Crystal; Functional; Al-Br bond length in the first product (bond formed by the reaction) [Å]; Mayer's bond order for the new aluminum-bromine bond in the first-listed product; Hirshfeld charge of Al in the first product [e]; Length of the newly formed H–N bond in the second product [Å]; H-N Mayer BO (bond formed, product 2)
the gas-phase protolysis Al(N(CH3)2)3 + HBr → Al(N(CH3)2)2Br + HN(CH3)2; ωB97X-D3(BJ); 2.26; 1.12; 0.54; 1.01; 0.98